Calculated properties

AlC2Hf4N (P6_3/mmc), neutral V_N center; r²SCAN; change in total cell magnetization due to one vacancy: 0.00 μ_B
SiAs4Se8 (F-43m), neutral As vacancy; r2SCAN+rVV10; change in total cell magnetization due to one vacancy: 0.00 μ_B
Pt3Y7 (P6_3mc), neutral V_Y center; r²SCAN; change in total cell magnetization due to one vacancy: -2.78 μ_B
SbScTe3 (Pnma), neutral V_Te center; r2SCAN+rVV10; change in total cell magnetization due to one vacancy: 0.00 μ_B